Computed values

CaO9V4 (P4/n) was studied in PBEsol+U (remark: without LO-TO splitting), where its maximum zone-center phonon frequency (no LO-TO splitting) equals 1008 cm^-1.
CrLiS2 (P-3m1) was studied in r2SCAN meta-GGA (remark: without LO-TO splitting), where its maximum zone-center phonon frequency (no LO-TO splitting) equals 382 cm^-1.